First-principles data

According to HSE06+D3(BJ), monoclinic C12H6S6 (space group C2/c) (in the C12H6Se6 lattice) has an electron effective mass of 1.75 electron masses. At the MS2 level, Cs2SiH6 (space group Fm-3m) (-1% uniaxial strain along [001]) shows an electron effective mass of 0.45 electron masses. According to r2SCAN meta-GGA, tetragonal CaB2Se4 (space group I4/m) (in the CaB2S4 lattice) has an electron effective mass of 0.67 electron masses. According to vdW-DF-C09, rhombohedral GeBi2Te4 (space group R-3m) (ε_biax = +2% in the (10-10) plane, all other strains zero) has an electron effective mass of 0.10 electron masses. At the HLE17 level, InAl7P2As6 (space group Pm) shows an electron effective mass of 0.16 electron masses. According to r2SCAN+rVV10, CS2 (space group P42/mnm) (+0.75% biaxial strain in the (001) plane) (remark: doubtful) has an electron effective mass of 1.13 electron masses. At the r2SCAN meta-GGA level, BiAlF6 (space group R-3) shows an electron effective mass of 0.96 electron masses. According to WC, cubic H8As2ClF (space group F-43m) has an electron effective mass of 0.37 electron masses. According to rVV10, monoclinic C6H4Br2O2Te (space group Pc) has an electron effective mass of 1.60 electron masses. According to GLLB-SC, WAlO4 (space group C2/m) (+3% biaxial strain in the (100) plane, other dimensions held) (remark: doubtful) has an electron effective mass of 3.13 electron masses. According to r2SCAN+D3(BJ), trigonal AsSeBr (space group P3m1) has an electron effective mass of 0.44 electron masses. According to GLLB-SC, quartz-type germanium dioxide (+0.75% uniaxial strain parallel to [1-100]) has an electron effective mass of 0.47 electron masses. According to DFT-LDA, Ti2PtNiSi2 (space group R3m) has an electron effective mass of 2.85 electron masses. According to HSE12, orthorhombic BaPb3O4 (space group Cmmm) (remark: doubtful) has an electron effective mass of 0.21 electron masses. According to r2SCAN meta-GGA, RuAuF6 (space group P-31c) (remark: doubtful: the gap is so narrow that the bands may be inverted) has an electron effective mass of 1.24 electron masses. At the DFT-LDA level, trigonal RbCuGeF6 (space group P312) shows an electron effective mass of 0.69 electron masses. At the r2SCAN meta-GGA level, monoclinic calcium pyroniobate (Ca2Nb2O7) (space group C2/m) (+2% (001) biaxial strain) (remark: doubtful) shows an electron effective mass of 2.28 electron masses. According to DFT (PBEsol), Cs6TaNbPo8 (space group P-43m) has an electron effective mass of 0.78 electron masses. According to DFT (PBEsol), rhombohedral CaNiCl6 (space group R-3) has an electron effective mass of 2.59 electron masses. According to DFT-LDA, rhombohedral AsIn2AlO6 (space group R3) has an electron effective mass of 1.60 electron masses. At the rev-vdW-DF2 level, AuC2N3 (space group Cmcm) shows an electron effective mass of 0.27 electron masses. According to r2SCAN meta-GGA, Mg2Hg2ZnTe5 (space group I-4m2) (-1% biaxial strain in the (001) plane) has an electron effective mass of 0.10 electron masses. At the r2SCAN meta-GGA level, monoclinic CsMg2I5 (space group C2) shows an electron effective mass of 0.33 electron masses. According to rVV10, monoclinic C4H9Cl2F3O3PSSb (space group P21/c) has an electron effective mass of 2.44 electron masses.